Simulation summary

crystal; symmetry; method; result
tetragonal TaRb2Br5Cl; I4mm; r2SCAN+rVV10 shifted to the HSE06 gap; "long-wavelength refractive index 1.92; optical permittivity ε_opt 3.68; index of refraction at 589 nm 1.99; static electronic birefringence 0.025; birefringence (λ = 589 nm) 0.018; optical absorption edge at 1 μm⁻¹ (direct transitions only) 1.63 eV"
tetragonal Bi8Pt3Sr4; P-4m2; r2SCAN+rVV10; DOS at EF 0.53 per eV per atom
tetragonal Mg5ScY4; P4/mmm; r²SCAN; "minimum scandium–magnesium bond distance d_min 3.15 Å; minimum yttrium–magnesium bond distance d_min 3.29 Å"
C24H34O6; C2; r2SCAN+rVV10; hole effective mass along [010] 15 m_e
monoclinic CuZr2As; P2_1/m; r²SCAN; "4d-projected electron count per Zr site in the occupied bands 3.2; occupied Zr 4d band center relative to the Fermi level -1.91 eV; 3d-projected electron count per Cu site in the occupied bands 9.6; occupied Cu 3d band center relative to the Fermi level -3.59 eV; 4s-projected electron count per As site in the occupied bands 1.5; occupied As 4s band center relative to the Fermi level -12.08 eV"
LiSc(IO3)4; P-1; r2SCAN+rVV10; "E above hull 3 meV atom⁻¹; cohesive energy of the solid 3.60 eV per atom; crystal density 4.74 g cm⁻³; SOC-corrected formation energy -1.044 eV per atom"
Ca2CeZrP4; P2/m; r²SCAN; energy separation ΔE to the next valence band 0.00 eV
monoclinic Cs3HSe2O8; C2/m; r²SCAN; "5p-projected electron count per Cs site in the occupied bands 6.0; mean energy of the filled cesium 5p states measured from the valence band edge -5.55 eV; 1s-projected electron count per H site in the occupied bands 0.4; mean energy of the filled hydrogen 1s states measured from the valence band edge -6.88 eV; 4p-projected electron count per Se site in the occupied bands 1.4; mean energy of the filled selenium 4p states measured from the valence band edge -4.74 eV"